{"compound": "w-Al₀.₈₃Sc₀.₁₇N:Ga with Ga at 50% of cation sites", "system": "fully relaxed, single Ga₂₄Al₁₆Sc₈N₄₈ SQS", "method": "hybrid DFT (HSE06)", "longitudinal wave velocity along the c axis at constant electric displacement [km/s]": 8.36}
{"compound": "S-doped wurtzite ZnO (4.17% anion substitution)", "system": "Zn₄₈O₄₆S₂ periodic cell, no epitaxial constraint, relaxed lattice", "method": "DFT (LDA)", "remark": "not checked against measurements", "longitudinal wave velocity along the c axis at constant electric displacement [km/s]": 6.55}